DFT results

DFT-r2SCAN run on amorphous In-Ga oxide (In:Ga = 1:5), O atom (bonded to 3 Ga; 2.89 Å from the defect) at an O vacancy (charge 0; the missing O was bonded to 1 In and 2 Ga; nearest metals Ga at 1.4 Å, In at 2.0 Å, Ga at 2.7 Å, Ga at 2.9 Å and Ga at 3.3 Å) (remark: not checked against measurements; a learned potential made the glass; with the core hole its sign may differ) finished: O 1s binding energy shift without final-state effects, relative to the O average in the defect-free film = 0.61 eV, initial-state O 1s core-level shift (CLS) from the same atom's binding energy in the pristine structure = 0.57 eV
DFT-r2SCAN run on amorphous gallium-zinc oxide (1:1 Ga:Zn), O atom (bonded to 2 Ga and 2 Zn; 3.59 Å from the defect) at an O vacancy (charge 0; the missing O was bonded to 1 Ga and 2 Zn; nearest metals Zn at 1.4 Å, Ga at 1.7 Å, Zn at 1.9 Å, Ga at 3.1 Å and Ga at 3.4 Å) (remark: not checked against measurements; a learned potential made the glass; with the core hole its sign may differ) finished: O 1s binding energy shift without final-state effects, relative to the O average in the defect-free film = 0.51 eV, initial-state O 1s core-level shift (CLS) from the same atom's binding energy in the pristine structure = 0.05 eV
DFT-r2SCAN run on amorphous indium-gallium oxide (1:2 In:Ga), O atom (neighbours Ga at 1.83 Å (which has 4 O), Ga at 1.89 Å (4 O), In at 2.16 Å (4 O)), quenched structure 4, no defects (remark: not checked against measurements; a learned potential made the glass) finished: O 1s binding energy shift without final-state effects, relative to the O average in the defect-free film = 0.65 eV
DFT-r2SCAN run on amorphous indium-zinc oxide (1:5 In:Zn), O atom (bonded to 2 In and 1 Zn; 3.63 Å from the defect) at an O vacancy holding one H (charge +1; as H on metal; the missing O was bonded to 1 In and 3 Zn; nearest metals Zn at 2.0 Å, Zn at 2.2 Å, In at 2.6 Å, Zn at 2.7 Å and Zn at 3.2 Å) (remark: not checked against measurements; a learned potential made the glass; without the cell's charged background, about 0.2 eV higher per unit of positive charge; with the core hole its sign may differ) finished: O 1s binding energy shift without final-state effects, relative to the O average in the defect-free film = -0.03 eV, initial-state O 1s core-level shift (CLS) from the same atom's binding energy in the pristine structure = 0.25 eV
DFT-r2SCAN run on amorphous gallium-zinc oxide (2:1 Ga:Zn), O atom (bonded to 3 Ga; 3.14 Å from the defect) at an O vacancy (charge +2; the missing O was bonded to 2 Ga and 1 Zn; nearest metals Ga at 2.0 Å, Ga at 2.3 Å, Zn at 2.5 Å, Ga at 3.1 Å and Ga at 3.4 Å) (remark: not checked against measurements; a learned potential made the glass; includes a lasting rearrangement of the glass; without the cell's charged background, about 0.2 eV higher per unit of positive charge; with the core hole its sign may differ) finished: O 1s binding energy shift without final-state effects, relative to the O average in the defect-free film = 0.76 eV, initial-state O 1s core-level shift (CLS) from the same atom's binding energy in the pristine structure = 0.26 eV
DFT-r2SCAN run on non-crystalline In–Ga–Zn oxide with [In]:[Ga]:[Zn] = 5:1:6, O atom (bonded to 4 Zn; 3.86 Å from the defect) at an O vacancy (charge 0; the missing O was bonded to 1 In, 1 Ga and 2 Zn; nearest metals Ga at 1.4 Å, Zn at 1.6 Å, Zn at 1.7 Å, In at 2.7 Å and Zn at 3.3 Å) (remark: not checked against measurements; a learned potential made the glass; with the core hole its sign may differ) finished: O 1s binding energy shift without final-state effects, relative to the O average in the defect-free film = 0.57 eV, initial-state O 1s core-level shift (CLS) from the same atom's binding energy in the pristine structure = -0.04 eV
DFT-r2SCAN run on non-crystalline In–Ga–Zn oxide with [In]:[Ga]:[Zn] = 1:4:1, O atom (bonded to 1 Ga and 2 Zn; 2.90 Å from the defect) at an O vacancy holding one H (charge +1; as H on metal; the missing O was bonded to 1 In and 2 Ga; nearest metals Ga at 1.8 Å, Ga at 1.9 Å, In at 2.4 Å, Ga at 3.2 Å and Ga at 3.5 Å) (remark: not checked against measurements; a learned potential made the glass; without the cell's charged background, about 0.2 eV higher per unit of positive charge; with the core hole its sign may differ) finished: O 1s binding energy shift without final-state effects, relative to the O average in the defect-free film = -0.52 eV, initial-state O 1s core-level shift (CLS) from the same atom's binding energy in the pristine structure = 0.16 eV
DFT-r2SCAN run on amorphous indium-zinc oxide (5:1 In:Zn), O atom (bonded to 2 In and 2 Zn; 2.91 Å from the defect) at an O vacancy holding two H (charge 0; as two H on metals; the missing O was bonded to 2 In and 1 Zn; nearest metals Zn at 1.9 Å, In at 2.2 Å, In at 2.4 Å, Zn at 3.2 Å and In at 3.4 Å) (remark: not checked against measurements; a learned potential made the glass; the structure isn't a minimum in HSE06; with the core hole its sign may differ) finished: O 1s binding energy shift without final-state effects, relative to the O average in the defect-free film = 0.08 eV, initial-state O 1s core-level shift (CLS) from the same atom's binding energy in the pristine structure = 0.40 eV
DFT-r2SCAN run on non-crystalline In–Ga–Zn oxide with [In]:[Ga]:[Zn] = 1:1:2, O atom (neighbours Ga at 1.86 Å (which has 4 O), Zn at 2.07 Å (4 O), Zn at 2.19 Å (4 O), In at 2.20 Å (5 O); 2.89 Å from the defect) at an O vacancy (charge 0; the missing O was bonded to 1 In, 1 Ga and 2 Zn; nearest metals Zn at 1.8 Å, In at 1.9 Å, Zn at 1.9 Å, Ga at 2.5 Å and Zn at 3.4 Å) (remark: not checked against measurements; a learned potential made the glass; with the core hole its sign may differ) finished: O 1s binding energy shift without final-state effects, relative to the O average in the defect-free film = 0.96 eV, initial-state O 1s core-level shift (CLS) from the same atom's binding energy in the pristine structure = 0.23 eV
DFT-r2SCAN run on non-crystalline In–Ga–Zn oxide with [In]:[Ga]:[Zn] = 5:1:3, O atom (bonded to 4 In; 2.83 Å from the defect) at interstitial H (charge -1; as a hydroxyl; nearest metals In at 2.5 Å, In at 2.5 Å, Zn at 2.5 Å, In at 2.6 Å and In at 2.7 Å) (remark: not checked against measurements; a learned potential made the glass; it may ionize in a larger cell; metals trap two of the electrons, and in HSE06 such forms are almost never as stable as charge +1; includes a lasting rearrangement of the glass; without the cell's charged background, about 0.2 eV higher per unit of positive charge; with the core hole its sign may differ) finished: O 1s binding energy shift without final-state effects, relative to the O average in the defect-free film = 0.29 eV, initial-state O 1s core-level shift (CLS) from the same atom's binding energy in the pristine structure = 0.24 eV
DFT-r2SCAN run on amorphous gallium-zinc oxide (5:1 Ga:Zn), O atom (bonded to 3 Ga; 3.70 Å from the defect) at an O vacancy holding two H (charge 0; as two H on metals; the missing O was bonded to 2 Ga and 1 Zn; nearest metals Ga at 1.7 Å, Ga at 1.9 Å, Zn at 2.0 Å, Ga at 3.0 Å and Ga at 3.2 Å) (remark: not checked against measurements; a learned potential made the glass; with the core hole its sign may differ) finished: O 1s binding energy shift without final-state effects, relative to the O average in the defect-free film = 0.61 eV, initial-state O 1s core-level shift (CLS) from the same atom's binding energy in the pristine structure = 0.48 eV
DFT-r2SCAN run on non-crystalline In–Ga–Zn oxide with [In]:[Ga]:[Zn] = 10:1:1, O atom (bonded to 4 In; 2.95 Å from the defect) at an O vacancy with one H 2.5 Å away (charge -1; as H on metal; the missing O was bonded to 2 In and 1 Ga; the metals nearest to the vacant site are In at 1.4 Å, Ga at 1.6 Å, In at 2.2 Å, In at 3.2 Å and In at 3.5 Å) (remark: not checked against measurements; a learned potential made the glass; metals trap two of the electrons, and in HSE06 such forms are almost never as stable as charge +1; without the cell's charged background, about 0.2 eV higher per unit of positive charge; with the core hole its sign may differ) finished: O 1s binding energy shift without final-state effects, relative to the O average in the defect-free film = 0.47 eV, initial-state O 1s core-level shift (CLS) from the same atom's binding energy in the pristine structure = 0.20 eV
DFT-r2SCAN run on non-crystalline In–Ga–Zn oxide with [In]:[Ga]:[Zn] = 2:3:1, O atom (bonded to 1 In and 2 Ga; 3.08 Å from the defect) at an O vacancy holding one H (charge +1; as H on metal; the missing O was bonded to 1 In and 2 Ga; nearest metals Ga at 1.8 Å, In at 2.2 Å, Ga at 2.5 Å, Ga at 3.4 Å and Ga at 3.8 Å) (remark: not checked against measurements; a learned potential made the glass; without the cell's charged background, about 0.2 eV higher per unit of positive charge; with the core hole its sign may differ) finished: O 1s binding energy shift without final-state effects, relative to the O average in the defect-free film = 0.14 eV, initial-state O 1s core-level shift (CLS) from the same atom's binding energy in the pristine structure = -0.12 eV
DFT-r2SCAN run on amorphous indium-gallium oxide (3:1 In:Ga), O atom (bonded to 4 In; to 3 In and 1 Ga without the defect; 2.48 Å from the defect) at an O vacancy holding one H (charge +1; as H on metal; the missing O was bonded to 4 In; nearest metals In at 2.2 Å, In at 2.3 Å, In at 2.3 Å, In at 2.4 Å and In at 3.6 Å) (remark: not checked against measurements; a learned potential made the glass; without the cell's charged background, about 0.2 eV higher per unit of positive charge; with the core hole its sign may differ) finished: O 1s binding energy shift without final-state effects, relative to the O average in the defect-free film = 0.39 eV, initial-state O 1s core-level shift (CLS) from the same atom's binding energy in the pristine structure = 0.06 eV
DFT-r2SCAN run on non-crystalline In–Ga–Zn oxide with [In]:[Ga]:[Zn] = 1:3:2, O atom (bonded to 2 Ga and 1 Zn; 2.94 Å from the defect) at an O vacancy (charge +2; the missing O was bonded to 1 In and 2 Ga; nearest metals Ga at 2.4 Å, In at 2.5 Å, Ga at 2.5 Å, Zn at 2.9 Å and Zn at 3.3 Å) (remark: not checked against measurements; a learned potential made the glass; without the cell's charged background, about 0.2 eV higher per unit of positive charge; with the core hole its sign may differ) finished: O 1s binding energy shift without final-state effects, relative to the O average in the defect-free film = 0.16 eV, initial-state O 1s core-level shift (CLS) from the same atom's binding energy in the pristine structure = 0.21 eV
DFT-r2SCAN run on amorphous In-Ga-Zn oxide (In:Ga:Zn = 2:1:2), O atom (bonded to 1 Ga and 2 Zn; 2.87 Å from the defect) at two interstitial H from a split H2 (charge 0; as one H on metal and a hydroxyl; the metals nearest to either H are Zn at 1.6 Å, In at 2.7 Å, In at 2.8 Å, Zn at 2.8 Å and In at 3.1 Å) (remark: not checked against measurements; a learned potential made the glass; with the core hole its sign may differ) finished: O 1s binding energy shift without final-state effects, relative to the O average in the defect-free film = -0.04 eV, initial-state O 1s core-level shift (CLS) from the same atom's binding energy in the pristine structure = -0.08 eV
DFT-r2SCAN run on melt-quenched amorphous InGaZnO4 (quench rate 3 K/ps), O atom (bonded to 1 In, 1 Ga and 1 Zn; 3.24 Å from the defect) at an O vacancy holding one H (charge +1; as H on metal; the missing O was bonded to 1 In, 1 Ga and 1 Zn; nearest metals Ga at 1.9 Å, Zn at 1.9 Å, In at 2.2 Å, Ga at 3.5 Å and Ga at 3.5 Å) (remark: not checked against measurements; a learned potential made the glass; without the cell's charged background, about 0.2 eV higher per unit of positive charge; with the core hole its sign may differ) finished: O 1s binding energy shift without final-state effects, relative to the O average in the defect-free film = -0.25 eV, initial-state O 1s core-level shift (CLS) from the same atom's binding energy in the pristine structure = 0.23 eV
DFT-r2SCAN run on amorphous gallium-zinc oxide (1:5 Ga:Zn), O atom (bonded to 1 Ga and 2 Zn; 3.09 Å from the defect) at an O vacancy (charge 0; the missing O was bonded to 1 Ga and 3 Zn; nearest metals Zn at 1.4 Å, Zn at 1.8 Å, Zn at 1.9 Å, Ga at 3.0 Å and Zn at 3.4 Å) (remark: not checked against measurements; a learned potential made the glass; includes a lasting rearrangement of the glass; with the core hole its sign may differ) finished: O 1s binding energy shift without final-state effects, relative to the O average in the defect-free film = -0.20 eV, initial-state O 1s core-level shift (CLS) from the same atom's binding energy in the pristine structure = 0.10 eV
DFT-r2SCAN run on amorphous In-Ga-Zn oxide (In:Ga:Zn = 1:2:1), O atom (bonded to 2 In and 2 Ga; 3.71 Å from the defect) at interstitial H (charge -1; as H on metal; nearest metals Zn at 1.6 Å, Zn at 1.8 Å, Zn at 2.9 Å, In at 3.3 Å and Ga at 3.5 Å) (remark: not checked against measurements; a learned potential made the glass; usually not the lowest form at this charge; includes a lasting rearrangement of the glass; without the cell's charged background, about 0.2 eV higher per unit of positive charge; with the core hole its sign may differ) finished: O 1s binding energy shift without final-state effects, relative to the O average in the defect-free film = 0.20 eV, initial-state O 1s core-level shift (CLS) from the same atom's binding energy in the pristine structure = -0.03 eV
DFT-r2SCAN run on amorphous In-Ga-Zn oxide (In:Ga:Zn = 3:2:1), O atom (bonded to 2 In and 1 Ga; 3.57 Å from the defect) at interstitial H (charge +1; as a hydroxyl; nearest metals Ga at 2.4 Å, Zn at 2.7 Å, In at 2.7 Å, Ga at 2.8 Å and In at 3.2 Å) (remark: not checked against measurements; a learned potential made the glass; without the cell's charged background, about 0.2 eV higher per unit of positive charge; with the core hole its sign may differ) finished: O 1s binding energy shift without final-state effects, relative to the O average in the defect-free film = 0.01 eV, initial-state O 1s core-level shift (CLS) from the same atom's binding energy in the pristine structure = 0.06 eV
DFT-r2SCAN run on amorphous In-Zn oxide (In:Zn = 2:1), O atom (bonded to 2 In and 2 Zn; 3.24 Å from the defect) at interstitial H (charge -1; as H on metal; nearest metals Zn at 1.6 Å, Zn at 2.2 Å, Zn at 2.7 Å, In at 2.8 Å and Zn at 3.0 Å) (remark: not checked against measurements; a learned potential made the glass; usually not the lowest form at this charge; includes a lasting rearrangement of the glass; without the cell's charged background, about 0.2 eV higher per unit of positive charge; with the core hole its sign may differ) finished: O 1s binding energy shift without final-state effects, relative to the O average in the defect-free film = -0.48 eV, initial-state O 1s core-level shift (CLS) from the same atom's binding energy in the pristine structure = -0.12 eV
DFT-r2SCAN run on amorphous In-Zn oxide (In:Zn = 1:2), O atom (bonded to 1 In and 2 Zn; 2.64 Å from the defect) at an O vacancy with two H 4.3 Å away (charge 0; as two H on metals; the missing O was bonded to 4 In; the metals nearest to the vacant site are In at 2.2 Å, In at 2.7 Å, In at 2.7 Å, In at 2.9 Å and Zn at 3.0 Å) (remark: not checked against measurements; a learned potential made the glass; includes a lasting rearrangement of the glass; with the core hole its sign may differ) finished: O 1s binding energy shift without final-state effects, relative to the O average in the defect-free film = 0.14 eV, initial-state O 1s core-level shift (CLS) from the same atom's binding energy in the pristine structure = -0.06 eV
DFT-r2SCAN run on amorphous In-Zn oxide (In:Zn = 1:1), O atom (bonded to 3 In; to 4 In without the defect; 3.27 Å from the defect) at interstitial H (charge -1; as a hydroxyl; nearest metals Zn at 2.3 Å, Zn at 2.5 Å, In at 2.8 Å, Zn at 3.3 Å and In at 3.3 Å) (remark: not checked against measurements; a learned potential made the glass; it may ionize in a larger cell; metals trap two of the electrons, and in HSE06 such forms are almost never as stable as charge +1; without the cell's charged background, about 0.2 eV higher per unit of positive charge; with the core hole its sign may differ) finished: O 1s binding energy shift without final-state effects, relative to the O average in the defect-free film = -0.24 eV, initial-state O 1s core-level shift (CLS) from the same atom's binding energy in the pristine structure = -0.43 eV
DFT-r2SCAN run on amorphous In-Ga-Zn oxide (In:Ga:Zn = 4:1:1), O atom (bonded to 3 In; 3.39 Å from the defect) at an O vacancy with one H 3.2 Å away (charge -1; as H on metal; the missing O was bonded to 2 In, 1 Ga and 1 Zn; the metals nearest to the vacant site are Ga at 1.5 Å, In at 1.9 Å, In at 2.1 Å, Ga at 3.7 Å and In at 3.8 Å) (remark: not checked against measurements; a learned potential made the glass; it may ionize in a larger cell; metals trap two of the electrons, and in HSE06 such forms are almost never as stable as charge +1; includes a lasting rearrangement of the glass; without the cell's charged background, about 0.2 eV higher per unit of positive charge; with the core hole its sign may differ) finished: O 1s binding energy shift without final-state effects, relative to the O average in the defect-free film = -0.30 eV, initial-state O 1s core-level shift (CLS) from the same atom's binding energy in the pristine structure = -0.13 eV